We ran DFT (LDA) on Ba4SSe3 (R-3m) and found that its hole conductivity effective mass (directional harmonic mean) is 0.486 mₑ.
When GeSi5 (P-3m1) (+2% strain along the [0001] axis, no transverse cell relaxation) is calculated with DFT (LDA) (remark: doubtful: the gap is so narrow that the bands may be inverted), the hole conductivity effective mass (directional harmonic mean) is 0.175 mₑ.
When KS3 (C2) is calculated with DFT (PBEsol), the hole conductivity effective mass (directional harmonic mean) is 1.677 mₑ.
When NaHgN3O6 (R3) is calculated with DFT (LDA) (remark: doubtful), the hole conductivity effective mass (directional harmonic mean) is 2.039 mₑ.
We ran DFT (r2SCAN) on Cs3NbO2S2 (Imm2) (keeping the Cs3VO2S2 lattice) and found that its hole conductivity effective mass (directional harmonic mean) is 1.935 mₑ.
We ran WC on Sr2NiPtO6 (P-3m1) and found that its hole conductivity effective mass (directional harmonic mean) is 2.562 mₑ.
We ran v2-sregTM on Sr2Y2O5 (P4/mmm) (remark: doubtful) and found that its hole conductivity effective mass (directional harmonic mean) is 1.291 mₑ.
When C6H4S4 (P21/c) (under 3 GPa pressure) is calculated with rVV10, the hole conductivity effective mass (directional harmonic mean) is 1.616 mₑ.
We ran HLE17 on C18H14N2O2Se2 (P21/c) and found that its hole conductivity effective mass (directional harmonic mean) is 6.120 mₑ.
When Ca3Sc2O6 (I4/mmm) (on the lattice of Ca3Al2O6) is calculated with mBEEF, the hole conductivity effective mass (directional harmonic mean) is 1.136 mₑ.
We ran MS-B86bl on HfZrSiO6 (I4mm) and found that its hole conductivity effective mass (directional harmonic mean) is 1.037 mₑ.
We ran revTPSS on AgPO3 (R-3) (remark: doubtful) and found that its hole conductivity effective mass (directional harmonic mean) is 1.510 mₑ.
When Sc2In3AlN6 (P3m1) is calculated with AK13, the hole conductivity effective mass (directional harmonic mean) is 0.637 mₑ.
When Ga2Al3B3N8 (P-6m2) is calculated with r2SCAN+D3(BJ), the hole conductivity effective mass (directional harmonic mean) is 0.522 mₑ and the median of the energy distribution of optical transitions is 7.401 eV.
We ran LDA (VWN) on PbZrS3 (Pm-3m) (remark: doubtful) and found that its hole conductivity effective mass (directional harmonic mean) is 0.774 mₑ.
We ran vdW-DF-cx on Cl (Cmce) and found that its hole conductivity effective mass (directional harmonic mean) is 3.415 mₑ.